Relaxed structures from a DFT study of interstitial Mo in In4AsP3 (P-43m)

They can include metastable forms and reference structures, such as a clean host or a free molecule. Learned potentials proposed many of the starting structures, and made any amorphous part.

A periodic cell (As6In24MoP18, charge -2, net moment 2 μB), relaxed in DD-RSH-CAM:
49
Lattice="-5.9341 -5.9341 5.9341 -5.9341 5.9341 5.9341 -5.9341 0 -11.8683" pbc="T T T"
In -7.437 1.42 -7.451
In -10.286 -1.559 -7.434
P -8.8 -3.059 -6.115
P -8.911 2.912 -6.03
As -11.799 -5.854 -5.875
As -6.013 -0.096 -5.867
As -11.836 -0.05 -5.946
In -10.379 1.552 -4.475
In -13.327 4.44 -4.459
In -4.439 1.405 -4.416
In -10.339 -4.256 -4.304
In -7.593 -1.486 -4.213
P -5.883 2.906 -2.976
P -11.825 2.997 -3.005
P -11.969 -2.919 -2.924
P -2.913 -0.015 -2.949
P -8.981 0.146 -2.892
In -13.362 1.459 -1.695
In -7.616 -4.225 -1.471
In -10.399 -1.466 -1.488
In -4.402 -1.533 -1.517
In -7.417 1.558 -1.482
In -10.342 4.477 -1.509
As -5.941 -0.025 -0.01
P -8.867 2.996 -0.017
P -9.001 -2.886 0.141
As -11.94 0.038 0.052
In -13.39 -1.674 1.492
In -10.212 1.463 1.494
In -4.42 1.502 1.484
In -7.41 4.441 1.491
In -7.39 -1.539 1.56
Mo -13.565 1.781 1.789
P -14.782 -0.149 2.889
P -2.966 -0.027 2.914
P -11.64 2.875 2.949
P -5.874 -3.002 2.951
P -8.832 -0.053 3.004
P -5.916 2.967 2.958
In -7.394 -4.434 4.419
In -10.414 -1.471 4.405
In -7.406 1.498 4.433
As -11.965 0.067 5.847
P -8.933 -2.981 5.866
P -8.85 2.956 5.935
In -7.488 -1.547 7.38
In -10.376 1.478 7.361
P -8.943 -0.057 8.803
In -10.372 -1.473 10.369

A periodic cell (As6In24MoP18, charge -4), relaxed in DD-RSH-CAM with forces of up to 0.11 eV/Å left:
49
Lattice="-5.9341 -5.9341 5.9341 -5.9341 5.9341 5.9341 -5.9341 0 -11.8683" pbc="T T T"
P -8.936 0.111 -8.836
In -7.4 1.665 -7.464
In -10.369 4.382 -7.406
In -10.12 -1.394 -7.103
P -9.13 -3.583 -5.995
As -5.876 0.192 -5.952
P -8.933 2.971 -5.859
In -8.07 -1.014 -4.989
In -10.656 -4.834 -4.386
In -10.487 1.63 -4.289
P -5.867 -2.396 -4.102
P -11.83 -2.966 -3.084
P -14.803 -0.029 -2.857
P -8.962 0.223 -2.86
P -3.099 -0.018 -2.817
P -11.911 3.079 -2.763
In -9.403 -2.282 -2.319
In -4.732 -1.811 -1.62
In -6.892 -4.041 -1.449
In -7.412 1.608 -1.422
In -10.251 4.54 -1.401
In -13.131 1.294 -1.319
As -11.514 -0.494 -0.313
As -5.936 -0.016 0.002
P -8.762 -2.968 0.121
P -8.966 2.911 0.113
In -13.305 -1.396 1.421
In -10.62 1.242 1.451
In -4.506 1.514 1.526
In -10.308 -4.344 1.582
In -7.424 -1.445 1.632
In -7.596 4.452 1.61
In -1.685 -1.59 1.675
Mo -13.561 2.187 1.818
P -11.867 -2.89 3.008
P -14.734 0.068 2.955
P -6.008 2.974 3.007
P -8.963 0.059 3.053
P -5.867 -2.842 3.179
In -7.476 -4.403 4.414
In -10.384 -1.476 4.521
In -7.555 1.599 4.535
As -6.204 5.688 5.873
P -8.921 -2.975 5.979
As -6 0.099 5.988
As -11.908 -0.031 6.075
P -9.047 2.944 6.09
In -7.472 -1.476 7.449
In -10.426 1.477 7.642

A periodic cell (As6In24MoP18, charge +6), relaxed in DD-RSH-CAM with forces of up to 0.13 eV/Å left:
49
Lattice="-5.9341 -5.9341 5.9341 -5.9341 5.9341 5.9341 -5.9341 0 -11.8683" pbc="T T T"
In -7.528 1.501 -7.441
As -5.894 0.096 -5.982
P -8.964 2.967 -5.963
As -11.88 -0.032 -5.884
P -8.772 -3.083 -5.779
In -10.38 1.502 -4.463
In -10.661 -4.381 -4.402
In -7.452 -1.234 -4.415
In -4.437 1.503 -4.353
P -2.96 -0.009 -2.99
P -11.841 3.021 -3.045
P -11.996 -2.889 -2.902
P -8.958 0.086 -2.906
P -5.907 2.967 -2.907
In -13.4 1.539 -1.758
In -10.262 -1.623 -1.621
In -7.395 1.499 -1.48
In -10.5 4.269 -1.354
In -4.25 -1.38 -1.347
In -7.469 -4.372 -1.212
As -5.958 -0.032 0.011
As -0.044 -0.01 -0.044
P -8.808 3.02 -0.013
P -8.983 -2.887 0.111
As -11.976 0.12 0.1
In -13.387 -1.748 1.517
In -1.551 -1.478 1.478
Mo -13.376 1.494 1.507
In -10.107 1.534 1.533
In -4.443 1.508 1.506
In -7.422 -1.481 1.566
In -7.383 4.445 1.57
P -14.713 0.163 2.85
P -12.029 2.852 2.842
P -5.967 -3.015 2.975
P -8.866 -0.002 3.035
P -2.968 -0.011 2.958
P -5.912 2.958 2.979
In -4.601 -1.377 4.27
In -7.503 -4.4 4.442
In -10.347 -1.49 4.443
In -7.379 1.522 4.444
P -8.947 -2.973 5.936
P -8.876 2.917 5.94
As -11.832 -0.015 5.964
In -7.532 -1.493 7.405
In -10.379 1.553 7.439
P -8.969 -0.004 8.876
In -10.386 -1.492 10.349

A periodic cell (As6In24MoP18, charge -3, net moment 1 μB), relaxed in DD-RSH-CAM:
49
Lattice="-5.9341 -5.9341 5.9341 -5.9341 5.9341 5.9341 -5.9341 0 -11.8683" pbc="T T T"
In -7.475 -1.503 -10.269
In -7.493 1.6 -7.497
In -10.377 -1.55 -7.409
As -5.907 0.142 -6.051
P -8.942 -3.106 -5.984
As -11.86 0.006 -5.902
P -8.931 2.975 -5.914
In -7.647 -1.144 -4.636
In -10.537 -4.558 -4.444
In -10.444 1.618 -4.375
In -4.443 1.46 -4.307
Mo -7.733 -3.771 -3.836
P -11.932 -2.96 -3.041
P -14.816 0 -2.887
P -8.988 0.178 -2.917
P -11.863 3.065 -2.861
P -3.162 -0.121 -2.761
In -9.537 -2.291 -2.2
In -7.442 1.607 -1.491
In -10.233 4.548 -1.524
In -13.218 1.418 -1.392
In -4.73 -1.873 -1.317
In -6.971 -3.932 -1.188
As -11.603 -0.351 -0.329
As -6.001 0.033 0.031
P -8.92 2.985 0.019
P -8.948 -2.936 0.234
In -10.445 1.317 1.324
In -13.291 -1.43 1.386
In -4.496 1.531 1.512
In -7.516 -1.414 1.617
In -7.596 4.434 1.642
P -11.677 3.262 2.331
P -14.736 0.047 2.855
P -5.983 -2.974 2.989
P -11.888 -2.926 2.965
P -3.037 0.022 2.993
P -5.984 2.972 3.01
P -8.983 0.069 3.07
In -7.545 -4.451 4.385
In -4.434 4.408 4.435
In -10.433 -1.493 4.482
In -7.465 1.527 4.502
P -8.931 -2.961 5.948
As -6.055 5.861 5.862
As -11.944 -0.076 6.061
P -8.875 2.907 6.092
In -7.493 -1.474 7.441
In -10.388 1.431 7.521

A periodic cell (As6In24MoP18, charge -1, net moment 3 μB), relaxed in DD-RSH-CAM:
49
Lattice="-5.9341 -5.9341 5.9341 -5.9341 5.9341 5.9341 -5.9341 0 -11.8683" pbc="T T T"
In -7.464 1.473 -7.468
In -10.364 -1.551 -7.431
P -8.788 -2.936 -6.02
P -8.91 2.941 -5.989
As -11.837 -5.883 -5.88
As -11.854 -0.016 -5.926
As -5.918 0.019 -5.95
In -7.455 -1.395 -4.403
In -10.35 1.529 -4.449
In -13.362 4.433 -4.435
In -10.364 -4.354 -4.303
P -11.954 -2.928 -2.955
P -5.878 2.924 -2.973
P -11.85 2.962 -3.003
P -2.943 -0.038 -2.949
P -8.917 0.055 -2.949
In -13.349 1.488 -1.598
In -7.576 -4.335 -1.494
In -4.427 -1.551 -1.499
In -10.349 -1.531 -1.54
In -7.416 1.531 -1.512
In -10.378 4.396 -1.496
As -11.869 -0.012 0.012
As -5.931 -0.006 -0.009
P -8.866 2.969 -0.019
P -8.93 -2.912 0.082
In -10.323 -4.47 1.523
In -13.369 -1.636 1.506
In -7.412 -1.5 1.541
In -10.26 1.496 1.491
In -4.418 1.507 1.499
In -7.419 4.44 1.485
Mo -13.562 1.619 1.673
P -2.988 -0.032 2.949
P -11.793 2.974 2.878
P -5.927 -2.999 2.96
P -14.809 -0.183 2.988
P -8.87 -0.011 2.997
P -5.923 2.974 2.956
In -7.433 -4.444 4.434
In -10.386 -1.488 4.422
In -7.409 1.511 4.433
P -8.915 -2.965 5.909
As -11.917 0.05 5.875
P -8.875 2.946 5.941
In -7.486 -1.496 7.42
In -10.375 1.491 7.409
P -8.938 -0.009 8.885
In -10.384 -1.484 10.381

A periodic cell (As6In24MoP18, charge +5, net moment 1 μB), relaxed in DD-RSH-CAM:
49
Lattice="-5.9341 -5.9341 5.9341 -5.9341 5.9341 5.9341 -5.9341 0 -11.8683" pbc="T T T"
In -7.527 1.502 -7.431
As -5.903 0.079 -5.974
P -8.965 2.971 -5.951
As -11.875 -0.027 -5.879
P -8.817 -3.064 -5.797
In -10.661 -4.392 -4.392
In -7.448 -1.266 -4.4
In -10.382 1.511 -4.447
P -2.97 -0.011 -2.994
P -11.854 3.021 -3.027
P -12.001 -2.892 -2.897
P -8.955 0.079 -2.906
In -13.379 1.517 -1.715
In -10.292 -1.596 -1.594
In -7.391 1.505 -1.489
In -4.295 -1.42 -1.396
In -10.462 4.304 -1.386
In -7.458 -4.367 -1.253
As -5.949 -0.031 0.002
As -0.065 -0.008 -0.038
P -8.796 3.026 -0.022
P -8.966 -2.89 0.095
As -11.928 0.117 0.103
In -13.376 -1.711 1.503
In -1.562 -1.486 1.48
Mo -13.419 1.499 1.51
In -10.102 1.526 1.514
In -4.442 1.506 1.507
In -10.368 -4.425 1.562
In -7.412 -1.485 1.562
In -7.383 4.45 1.559
P -11.986 2.852 2.84
P -14.763 0.141 2.874
P -11.839 -2.962 3.011
P -5.959 -3.012 2.983
P -8.848 -0.002 3.028
P -2.974 -0.012 2.966
P -5.913 2.962 2.978
In -4.568 -1.407 4.311
In -7.512 -4.405 4.437
In -10.346 -1.481 4.436
In -7.378 1.518 4.446
P -8.946 -2.967 5.937
P -8.888 2.92 5.932
As -11.836 -0.004 5.958
In -7.529 -1.49 7.416
In -10.375 1.546 7.444
P -8.963 0.004 8.887
In -10.391 -1.485 10.358

A periodic cell (As6In24MoP18, charge +2, net moment 4 μB), relaxed in DD-RSH-CAM:
49
Lattice="-5.9341 -5.9341 5.9341 -5.9341 5.9341 5.9341 -5.9341 0 -11.8683" pbc="T T T"
P -8.951 0.003 -8.815
In -10.391 -1.572 -7.392
In -7.498 1.548 -7.39
As -5.941 -0.011 -5.987
P -8.901 -3.137 -5.936
As -11.86 -0.007 -5.882
P -8.9 3.169 -5.937
In -7.413 -1.574 -4.476
In -10.3 1.548 -4.479
In -10.61 -4.287 -4.293
In -13.436 -1.428 -4.338
P -8.85 0.002 -3.053
P -11.78 3.101 -3.113
P -2.96 -0.023 -2.951
P -5.781 2.846 -2.874
P -11.951 -2.839 -2.829
P -14.89 0.028 -2.764
In -13.119 1.658 -1.645
In -10.298 4.507 -1.595
In -10.246 -1.463 -1.507
In -4.422 -1.527 -1.499
In -7.438 1.463 -1.507
P -8.903 2.991 -0.085
P -8.864 -3.005 -0.039
Mo -14.827 0.005 -0.007
As -11.795 0.023 -0.019
As -5.933 -0.029 -0.001
As -0.076 0.024 0.016
In -10.305 -4.496 1.455
In -7.445 -1.526 1.497
In -1.625 -1.462 1.504
In -10.3 1.549 1.498
In -4.428 1.463 1.507
In -7.487 4.447 1.45
In -13.076 -1.632 1.622
P -14.776 0.028 2.765
P -8.908 -0.022 2.948
P -6.084 2.847 2.874
P -11.826 2.973 2.936
P -5.975 -2.96 2.997
In -4.729 4.305 4.315
In -7.502 -4.385 4.433
In -13.33 1.513 4.354
In -10.313 -1.487 4.484
In -7.496 1.439 4.477
As -11.868 0.012 5.933
P -8.897 -2.944 6.017
P -8.938 2.927 5.972
In -10.406 1.511 7.516

A periodic cell (As6In24MoP18), relaxed in DD-RSH-CAM:
49
Lattice="-5.9341 -5.9341 5.9341 -5.9341 5.9341 5.9341 -5.9341 0 -11.8683" pbc="T T T"
In -10.316 -1.57 -7.383
In -7.458 1.394 -7.435
P -8.746 -3.16 -6.096
P -8.906 2.92 -6.031
As -11.814 -5.847 -5.88
As -11.843 -0.039 -5.918
As -6.04 -0.103 -5.828
In -10.363 1.56 -4.477
In -4.435 1.396 -4.408
In -10.423 -4.252 -4.272
In -7.67 -1.478 -4.174
P -2.946 -0.062 -2.957
P -11.807 3.05 -3.048
P -11.993 -2.906 -2.877
P -9.011 0.153 -2.847
In -13.295 1.453 -1.769
In -4.466 -1.565 -1.546
In -16.293 -1.449 -1.495
In -7.379 1.557 -1.492
In -10.378 4.507 -1.494
In -7.64 -4.192 -1.438
In -10.436 -1.452 -1.439
P -8.819 3.05 -0.067
As -5.937 -0.039 -0.011
As -11.942 0.107 0.074
P -9.009 -2.865 0.162
In -13.328 -1.704 1.446
In -1.501 -1.48 1.44
In -10.086 1.443 1.419
In -4.419 1.483 1.502
In -7.374 4.458 1.49
In -7.353 -1.544 1.586
Mo -13.638 1.782 1.805
P -14.714 -0.137 2.829
P -11.667 2.772 2.819
P -2.983 -0.064 2.949
P -11.788 -3.017 2.959
P -5.866 -3.03 2.993
P -8.796 -0.046 3.006
P -5.893 2.983 2.96
In -7.441 -4.457 4.419
In -10.398 -1.447 4.412
In -7.378 1.515 4.43
As -11.956 0.101 5.841
P -8.948 -2.991 5.873
P -8.883 2.958 5.896
In -7.496 -1.558 7.373
In -10.361 1.489 7.369
P -8.925 -0.05 8.798

A periodic cell (As6In24MoP18, net moment 2 μB), relaxed in DD-RSH-CAM with forces of up to 0.10 eV/Å left:
49
Lattice="-5.9341 -5.9341 5.9341 -5.9341 5.9341 5.9341 -5.9341 0 -11.8683" pbc="T T T"
In -7.432 1.464 -7.491
In -10.28 -1.584 -7.382
P -8.901 2.923 -6.023
P -8.752 -3.134 -5.947
As -11.823 -0.037 -5.936
As -6.011 -0.037 -5.905
In -10.367 1.556 -4.463
In -10.472 -4.425 -4.428
In -4.487 1.451 -4.397
In -13.353 4.44 -4.444
In -7.562 -1.446 -4.284
P -11.904 -2.942 -2.98
P -2.985 -0.024 -2.965
P -11.807 3.033 -2.996
P -8.968 0.105 -2.911
In -13.328 1.471 -1.692
In -4.378 -1.55 -1.458
In -10.362 -1.514 -1.511
In -7.391 1.525 -1.516
In -7.588 -4.239 -1.374
In -10.339 4.45 -1.435
As -11.893 0.031 -0.01
As -5.938 -0.036 -0.009
P -8.813 2.985 -0.035
P -8.996 -2.877 0.171
In -13.393 -1.603 1.439
In -10.195 1.467 1.435
In -4.428 1.48 1.498
In -7.42 4.449 1.518
In -7.393 -1.498 1.592
Mo -13.427 1.665 1.934
P -14.924 -0.107 2.807
P -11.641 3.037 2.778
P -5.921 2.961 2.949
P -11.863 -2.956 2.957
P -5.887 -2.988 2.995
P -8.865 -0.01 3.01
P -2.974 -0.045 2.956
In -7.481 -4.416 4.383
In -10.411 -1.461 4.427
In -7.39 1.497 4.434
As -5.965 -5.926 5.868
P -8.946 -2.974 5.895
As -11.939 0.068 5.901
P -8.85 2.926 5.956
In -7.465 -1.533 7.377
In -10.372 1.492 7.417
P -8.917 -0.045 8.826
In -10.355 -1.505 10.336

A periodic cell (As6In24MoP18, net moment 4 μB), relaxed in DD-RSH-CAM with forces of up to 0.17 eV/Å left:
49
Lattice="-5.9341 -5.9341 5.9341 -5.9341 5.9341 5.9341 -5.9341 0 -11.8683" pbc="T T T"
In -7.456 1.499 -7.513
In -10.333 -1.513 -7.437
As -5.915 0.045 -6.001
P -8.927 2.903 -6.002
P -8.879 -2.991 -5.904
As -11.852 -0.013 -5.936
In -10.476 -4.47 -4.45
In -7.401 -1.386 -4.449
In -10.365 1.503 -4.426
In -4.436 1.483 -4.396
In -13.359 4.401 -4.425
P -11.885 -2.945 -2.987
P -8.901 0.015 -2.963
P -2.967 -0.01 -2.959
P -11.863 2.951 -2.958
P -5.924 2.957 -2.967
In -10.329 -1.537 -1.525
In -4.386 -1.515 -1.45
In -13.372 1.483 -1.532
In -7.409 1.495 -1.524
In -10.351 4.394 -1.491
In -7.528 -4.306 -1.401
As -11.858 -0.016 0.015
As -5.937 -0.013 0.004
P -8.831 2.971 -0.045
P -8.942 -2.898 0.126
In -13.405 -1.639 1.456
In -10.236 1.525 1.47
In -4.427 1.508 1.485
In -7.433 4.441 1.51
In -7.412 -1.482 1.574
Mo -13.402 1.571 1.865
P -14.929 -0.149 2.838
P -11.695 3.087 2.845
P -2.968 -0.024 2.927
P -5.907 -2.975 2.982
P -8.889 0.01 2.998
P -5.935 2.958 2.95
In -7.473 -4.398 4.401
In -10.405 -1.465 4.424
In -7.416 1.509 4.434
In -4.435 4.415 4.409
P -8.929 -2.945 5.914
As -11.912 0.046 5.927
As -5.989 5.913 5.875
P -8.876 2.932 5.956
In -7.457 -1.5 7.418
In -10.366 1.49 7.442
P -8.912 -0.017 8.897

A periodic cell (As6In24MoP18, charge +1, net moment 3 μB), relaxed in DD-RSH-CAM:
49
Lattice="-5.9341 -5.9341 5.9341 -5.9341 5.9341 5.9341 -5.9341 0 -11.8683" pbc="T T T"
P -8.917 0.021 -8.856
In -7.505 1.579 -7.388
As -5.943 0.013 -5.978
P -8.898 -2.998 -5.943
As -11.856 0.016 -5.888
P -8.899 3.205 -5.941
In -10.288 1.581 -4.485
In -7.416 -1.518 -4.445
In -13.411 -1.447 -4.358
In -10.493 -4.274 -4.348
P -11.813 3.052 -3.067
P -8.882 0.018 -3.016
P -2.951 -0.024 -2.954
P -11.916 -2.885 -2.876
P -5.796 2.833 -2.862
P -14.876 -0.019 -2.797
In -13.229 1.667 -1.588
In -10.327 4.483 -1.572
In -10.299 -1.462 -1.493
In -4.423 -1.535 -1.51
In -7.457 1.462 -1.481
P -8.923 2.978 -0.052
P -8.873 -2.989 -0.032
Mo -14.841 -0.025 -0.008
As -11.865 -0.002 0
As -5.934 -0.041 -0.002
In -7.48 4.442 1.447
In -10.301 -4.487 1.463
In -7.444 -1.532 1.51
In -1.57 -1.463 1.491
In -10.345 1.518 1.492
In -4.408 1.463 1.475
In -13.12 -1.632 1.67
P -14.792 -0.019 2.81
P -6.074 2.829 2.854
P -11.849 2.969 2.943
P -5.953 -2.964 2.991
P -8.918 -0.025 2.953
In -4.693 4.295 4.265
In -7.456 -4.416 4.442
In -4.453 -1.513 4.442
In -13.366 1.499 4.357
In -10.324 -1.494 4.486
In -7.499 1.444 4.47
As -11.865 0.025 5.936
As -5.937 5.931 5.932
P -8.876 -2.953 5.985
P -8.928 2.94 5.964
In -10.364 1.499 7.519

A periodic cell (As6In24MoP18, charge +1, net moment 1 μB), relaxed in DD-RSH-CAM with forces of up to 0.11 eV/Å left:
49
Lattice="-5.9341 -5.9341 5.9341 -5.9341 5.9341 5.9341 -5.9341 0 -11.8683" pbc="T T T"
P -8.892 0.012 -8.871
In -7.494 1.569 -7.384
As -5.94 0.014 -5.955
P -8.934 3.161 -5.975
P -8.911 -3.013 -5.943
As -11.868 0.013 -5.902
In -10.305 1.572 -4.491
In -7.431 -1.528 -4.449
In -10.447 -4.283 -4.309
In -13.421 -1.434 -4.349
P -5.924 -2.951 -2.974
P -8.901 0.009 -3.016
P -11.809 3.036 -3.05
P -11.931 -2.898 -2.892
P -2.924 -0.003 -2.932
P -5.855 2.871 -2.897
P -14.9 -0.02 -2.781
In -13.244 1.655 -1.582
In -10.342 4.481 -1.552
In -7.416 -4.425 -1.541
In -10.33 -1.484 -1.511
In -4.413 -1.52 -1.504
In -7.467 1.471 -1.495
P -8.89 -2.979 -0.02
As -17.674 -0.026 -0.017
Mo -14.828 -0.032 -0.01
As -11.887 0.005 -0.025
As -5.938 -0.028 -0.012
P -8.941 2.967 -0.041
In -7.49 4.443 1.448
In -10.312 -4.47 1.491
In -7.453 -1.512 1.504
In -1.499 -1.459 1.489
In -10.388 1.526 1.502
In -4.395 1.459 1.466
In -13.199 -1.58 1.634
P -6.082 2.814 2.828
P -14.804 0.011 2.887
P -8.944 -0.016 2.947
P -5.946 -2.941 2.972
In -4.659 4.235 4.233
In -4.442 -1.51 4.439
In -7.379 -4.417 4.453
In -10.332 -1.517 4.468
In -7.506 1.45 4.46
As -11.846 0.014 5.948
P -8.853 -2.963 5.971
P -8.903 2.961 5.97
In -10.354 1.507 7.522

A periodic cell (As6In24MoP18, net moment 4 μB), relaxed in HSE06 with forces of up to 0.11 eV/Å left:
49
Lattice="-5.9341 -5.9341 5.9341 -5.9341 5.9341 5.9341 -5.9341 0 -11.8683" pbc="T T T"
In -7.446 1.488 -7.504
In -10.341 -1.509 -7.435
As -5.912 0.04 -5.99
P -8.926 2.903 -6.011
P -8.87 -2.989 -5.91
As -11.86 -0.013 -5.935
In -10.474 -4.462 -4.452
In -7.393 -1.404 -4.442
In -10.364 1.503 -4.435
In -13.361 4.405 -4.426
P -11.877 -2.948 -2.979
P -8.896 0.013 -2.969
P -2.96 0.006 -2.971
P -11.862 2.95 -2.965
P -5.931 2.957 -2.973
In -10.327 -1.524 -1.52
In -4.377 -1.493 -1.463
In -13.376 1.484 -1.536
In -7.41 1.496 -1.521
In -10.358 4.391 -1.484
In -7.503 -4.322 -1.388
As -0.053 -0.018 -0.053
As -11.867 -0.006 0.012
As -5.928 -0.005 0.002
P -8.84 2.964 -0.037
P -8.928 -2.899 0.11
In -13.406 -1.638 1.443
In -10.368 -4.439 1.527
In -10.254 1.527 1.482
In -4.425 1.513 1.493
In -7.433 4.437 1.508
In -7.412 -1.472 1.561
Mo -13.434 1.525 1.89
P -14.956 -0.181 2.81
P -2.968 -0.022 2.933
P -11.701 3.086 2.859
P -5.916 -2.965 2.979
P -8.889 0.012 2.996
P -5.935 2.961 2.955
In -7.465 -4.401 4.405
In -10.402 -1.47 4.42
In -7.421 1.51 4.434
In -4.439 4.423 4.41
P -8.925 -2.945 5.915
As -11.891 0.035 5.946
P -8.879 2.943 5.948
In -7.455 -1.504 7.423
In -10.363 1.506 7.445
P -8.912 -0.015 8.892

A periodic cell (As6In24MoP18, net moment 4 μB), relaxed in DD-RSH-CAM with forces of up to 0.11 eV/Å left:
49
Lattice="-5.9341 -5.9341 5.9341 -5.9341 5.9341 5.9341 -5.9341 0 -11.8683" pbc="T T T"
In -7.447 1.493 -7.518
In -10.334 -1.508 -7.432
As -5.914 0.049 -5.997
P -8.924 2.899 -6.015
P -8.864 -2.991 -5.911
As -11.855 -0.013 -5.932
In -10.477 -4.459 -4.466
In -7.397 -1.397 -4.451
In -10.365 1.51 -4.432
In -13.357 4.408 -4.429
P -11.877 -2.944 -2.988
P -8.897 0.016 -2.972
P -2.971 -0.001 -2.969
P -11.863 2.955 -2.963
P -5.931 2.963 -2.973
In -10.319 -1.533 -1.527
In -4.385 -1.503 -1.457
In -13.37 1.484 -1.537
In -7.412 1.499 -1.527
In -10.355 4.396 -1.482
In -7.494 -4.334 -1.364
As -0.058 -0.013 -0.067
As -11.855 -0.012 0.009
As -5.935 -0.005 0.002
P -8.836 2.968 -0.038
P -8.928 -2.897 0.117
In -13.404 -1.638 1.435
In -10.372 -4.438 1.53
In -10.25 1.527 1.478
In -4.427 1.512 1.489
In -7.437 4.432 1.519
In -7.413 -1.47 1.569
Mo -13.417 1.506 1.915
P -14.973 -0.179 2.793
P -11.705 3.094 2.845
P -2.969 -0.022 2.927
P -5.913 -2.964 2.984
P -8.892 0.015 3
P -5.936 2.954 2.959
In -7.475 -4.399 4.396
In -10.403 -1.469 4.422
In -7.422 1.508 4.441
In -4.439 4.42 4.411
P -8.926 -2.945 5.913
As -11.887 0.028 5.961
P -8.88 2.941 5.954
In -7.458 -1.501 7.421
In -10.359 1.504 7.456
P -8.909 -0.014 8.899

A periodic cell (As6In24MoP18, charge +2, net moment 2 μB), relaxed in DD-RSH-CAM:
49
Lattice="-5.9341 -5.9341 5.9341 -5.9341 5.9341 5.9341 -5.9341 0 -11.8683" pbc="T T T"
P -8.891 0.017 -8.881
In -10.323 -1.477 -7.428
In -7.412 1.49 -7.43
In -10.387 4.369 -7.413
P -8.889 -2.959 -5.901
As -5.922 -0.021 -5.896
P -8.906 2.918 -5.942
In -10.418 -4.419 -4.478
In -13.34 -1.562 -4.421
In -10.397 1.502 -4.437
In -7.439 -1.506 -4.343
P -2.838 0.134 -3.111
P -8.921 0.021 -2.976
P -11.932 2.948 -2.996
P -11.825 -2.973 -2.934
P -14.741 -0.102 -2.853
P -5.923 2.951 -2.942
P -5.969 -2.948 -2.745
In -4.241 -1.28 -1.684
In -10.304 -1.488 -1.501
In -7.462 1.475 -1.509
In -10.426 4.359 -1.493
In -13.338 1.508 -1.44
P -8.738 -2.953 -0.04
Mo -5.931 -2.964 -0.014
As -5.927 -0.097 -0.028
P -8.901 2.958 0.016
As -11.814 -0.002 0.05
In -10.345 -4.351 1.443
In -7.391 4.431 1.449
In -13.344 -1.575 1.462
In -1.589 -1.512 1.509
In -4.438 1.46 1.525
In -10.412 1.587 1.58
In -7.537 -1.371 1.692
P -14.972 -0.156 2.826
P -5.894 -2.948 2.926
P -5.957 2.952 2.951
P -8.993 0.074 3.056
In -13.599 1.289 4.25
In -7.418 -4.366 4.439
In -10.394 -1.507 4.466
In -7.479 1.556 4.463
As -5.972 -0.009 5.922
As -11.875 0.132 5.906
P -9.073 2.991 5.914
As -5.987 5.899 5.911
P -8.931 -2.973 5.951
In -10.234 1.371 7.641

A periodic cell (As6In24MoP18, charge +2, atomic moments summing to 1.7 μB), relaxed in r2SCAN+rVV10:
49
Lattice="-5.9341 -5.9341 5.9341 -5.9341 5.9341 5.9341 -5.9341 0 -11.8683" pbc="T T T"
P -8.892 0.015 -8.882
In -10.319 -1.472 -7.416
In -7.414 1.489 -7.432
P -8.887 -2.964 -5.897
As -5.924 -0.021 -5.899
P -8.907 2.92 -5.943
In -10.422 -4.419 -4.476
In -13.345 -1.557 -4.419
In -10.394 1.502 -4.435
In -7.439 -1.505 -4.343
P -2.84 0.132 -3.106
P -8.924 0.023 -2.978
P -11.928 2.949 -2.994
P -11.83 -2.97 -2.934
P -14.751 -0.091 -2.863
P -5.925 2.952 -2.946
P -5.967 -2.951 -2.747
In -4.242 -1.277 -1.678
In -10.305 -1.487 -1.502
In -7.464 1.479 -1.511
In -10.423 4.363 -1.493
In -13.339 1.507 -1.443
P -8.744 -2.959 -0.043
Mo -5.929 -2.965 -0.02
As -5.924 -0.086 -0.029
As -11.817 -0.003 0.048
P -8.902 2.958 0.017
In -10.348 -4.356 1.443
In -13.346 -1.573 1.461
In -1.585 -1.513 1.51
In -4.437 1.465 1.529
In -7.395 4.429 1.454
In -10.411 1.58 1.579
In -7.523 -1.38 1.692
P -14.969 -0.15 2.828
P -5.892 -2.947 2.951
P -8.982 0.066 3.048
P -5.958 2.953 2.953
In -13.594 1.284 4.256
In -7.42 -4.37 4.447
In -10.39 -1.51 4.459
In -7.477 1.552 4.461
In -4.452 4.372 4.453
As -5.973 -0.007 5.928
As -11.876 0.116 5.902
P -9.065 2.994 5.908
As -5.984 5.896 5.913
P -8.932 -2.971 5.952
In -10.247 1.38 7.637
